First-principles data

RPA@r²SCAN gives AlGaO3 (space group R3c) a formation energy of -2.76 eV per atom. HSE06 hybrid DFT gives NaBaCoH6 (space group F-43m) a formation energy of -0.45 eV per atom. HSE06 hybrid DFT predicts that CoPt6Sn (space group P4/mmm) (remark: doubtful: it includes the strain energy of another functional's geometry) has a formation energy of -0.46 eV per atom. WC predicts that Na2Ge4O9 (space group Pca2_1) (remark: doubtful: it includes the strain energy of another functional's geometry) has a formation energy of -1.64 eV per atom.